Computed values

gaseous CHF2I, name: difluoroiodomethane | r2SCAN-D4//ωB97X-D3(BJ) (remark: this method's mean absolute error is over its lab check's limit) | ionization energy without geometry relaxation: 10.08 eV
gaseous ZrCl2(OH), name: dichloro(hydroxo)zirconium | ωB97M-V//ωB97X-D3(BJ) (remark: not checked against measurements) | ionization energy without geometry relaxation: 7.60 eV | adiabatic ionization potential: 7.40 eV | EA_v: 0.87 eV | AEA: 1.00 eV | negative-ion vertical detachment energy: 1.25 eV
gaseous WF2Cl2, name: dichlorodifluorotungsten | B2GP-PLYP-D3(BJ)//ωB97X-D3(BJ) (remark: not checked against measurements) | ionization energy without geometry relaxation: 8.50 eV | adiabatic ionization potential: 8.11 eV | AEA: 2.53 eV | negative-ion vertical detachment energy: 2.91 eV
gaseous MoClBr3, name: tribromochloromolybdenum | CCSD(T)//ωB97X-D3(BJ) (remark: not checked against measurements) | ionization energy without geometry relaxation: 8.49 eV | adiabatic ionization potential: 8.47 eV | EA_v: 2.14 eV | AEA: 2.90 eV | negative-ion vertical detachment energy: 3.44 eV
gaseous IrO, name: iridium monoxide | ωB97M-V//ωB97X-D3(BJ) (remark: not checked against measurements; a ground state's spin is unsure) | ionization energy without geometry relaxation: 9.37 eV | adiabatic ionization potential: 9.36 eV
gaseous GaH2(NH2), name: amidodihydridogallium | PBE0-D3(BJ)//ωB97X-D3(BJ) | ionization energy without geometry relaxation: 9.70 eV
gaseous HfMeCl, name: chloro(methyl)hafnium | CCSD(T)//ωB97X-D3(BJ) (remark: not checked against measurements; spin-contaminated) | ionization energy without geometry relaxation: 7.34 eV | adiabatic ionization potential: 7.03 eV | EA_v: 0.75 eV | AEA: 0.89 eV
gaseous GaH2(NEt2), name: (diethylamido)dihydridogallium | B2GP-PLYP-D3(BJ)//ωB97X-D3(BJ) | ionization energy without geometry relaxation: 8.16 eV
gaseous AlCl2(NH3), name: amminedichloroaluminium | r2SCAN-D4//ωB97X-D3(BJ) (remark: not checked against measurements) | ionization energy without geometry relaxation: 7.44 eV | adiabatic ionization potential: 6.23 eV | EA_v: 0.66 eV | AEA (anion consists of loosely bound fragments): 1.13 eV | vertical electron detachment energy of the weakly bound anionic fragment complex: 2.85 eV
gaseous ZnMe(OPh), name: methyl(phenoxo)zinc | PBE0-D3(BJ)//ωB97X-D3(BJ) (remark: not checked against measurements) | ionization energy without geometry relaxation: 7.77 eV | adiabatic ionization potential: 7.50 eV | AEA: 0.31 eV | negative-ion vertical detachment energy: 1.51 eV
gaseous FeOCl, name: chlorooxoiron | B2GP-PLYP-D3(BJ)//ωB97X-D3(BJ) (remark: not checked against measurements; a ground state's spin is unsure) | ionization energy without geometry relaxation: 11.41 eV | EA_v: 2.36 eV | AEA: 2.44 eV
gaseous TiCl3(NSi2H6), name: trichloro(disilylamido)titanium | ωB97M-V//ωB97X-D3(BJ) (remark: not checked against measurements) | ionization energy without geometry relaxation: 10.29 eV | EA_v: 2.03 eV | AEA: 2.75 eV | negative-ion vertical detachment energy: 3.29 eV
gaseous TiCl3(NH3), name: amminetrichlorotitanium | B2GP-PLYP-D3(BJ)//ωB97X-D3(BJ) (remark: not checked against measurements) | ionization energy without geometry relaxation: 7.52 eV | adiabatic ionization potential: 7.18 eV | EA_v: 0.78 eV | AEA: 1.39 eV | negative-ion vertical detachment energy: 1.94 eV
gaseous ZrCpMe, name: (cyclopentadienyl)(methyl)zirconium | CCSD(T)//ωB97X-D3(BJ) (remark: not checked against measurements) | ionization energy without geometry relaxation: 6.03 eV | adiabatic ionization potential: 5.83 eV | EA_v: 0.42 eV
gaseous WFCl5, name: pentachlorofluorotungsten | r2SCAN-D4//ωB97X-D3(BJ) (remark: not checked against measurements) | ionization energy without geometry relaxation: 10.65 eV | adiabatic ionization potential: 10.18 eV | EA_v: 3.54 eV | AEA: 3.80 eV | negative-ion vertical detachment energy: 3.89 eV
gaseous HF, name: hydrogen fluoride | B2GP-PLYP-D3(BJ)//ωB97X-D3(BJ) | ionization energy without geometry relaxation: 16.13 eV
gaseous dmp, name: 3-dimethylaminopropyl radical | CCSD(T)//ωB97X-D3(BJ) (remark: not checked against measurements) | ionization energy without geometry relaxation: 8.09 eV | adiabatic ionization potential with rearrangement of the cation: 4.92 eV | negative-ion vertical detachment energy: 0.48 eV
gaseous ZnMeBr, name: bromo(methyl)zinc | B2GP-PLYP-D3(BJ)//ωB97X-D3(BJ) | ionization energy without geometry relaxation: 10.42 eV
gaseous CuHCl, name: chlorohydridocopper | CCSD(T)//ωB97X-D3(BJ) (remark: not checked against measurements) | ionization energy without geometry relaxation: 10.86 eV | adiabatic ionization potential with rearrangement of the cation: 7.21 eV | EA_v: 3.59 eV | AEA: 3.57 eV | negative-ion vertical detachment energy: 3.65 eV
gaseous LaO, name: lanthanum monoxide | PBE0-D3(BJ)//ωB97X-D3(BJ) (remark: not checked against measurements) | ionization energy without geometry relaxation: 5.43 eV | adiabatic ionization potential: 5.28 eV | EA_v: 0.95 eV
gaseous Zr(OiPr)3, name: triisopropoxozirconium | PBE0-D3(BJ)//ωB97X-D3(BJ) (remark: not checked against measurements) | ionization energy without geometry relaxation: 5.87 eV | adiabatic ionization potential: 5.58 eV | EA_v: 0.13 eV | AEA: 0.20 eV | negative-ion vertical detachment energy: 0.22 eV
gaseous HfF4(OH2), name: aquatetrafluorohafnium | PBE0-D3(BJ)//ωB97X-D3(BJ) (remark: not checked against measurements) | ionization energy without geometry relaxation: 13.21 eV | EA_v: 0.24 eV | AEA (anion consists of loosely bound fragments): 0.18 eV | vertical electron detachment energy of the weakly bound anionic fragment complex: 2.70 eV
gaseous NiBr2, name: nickel dibromide | PBE0-D3(BJ)//ωB97X-D3(BJ) (remark: not checked against measurements) | ionization energy without geometry relaxation: 10.36 eV | AEA: 2.94 eV
gaseous Ga(vinyl)3, name: trivinylgallium | CCSD(T)//ωB97X-D3(BJ) (remark: not checked against measurements) | ionization energy without geometry relaxation: 9.79 eV | adiabatic ionization potential: 8.87 eV | AEA: 0.27 eV | negative-ion vertical detachment energy: 0.75 eV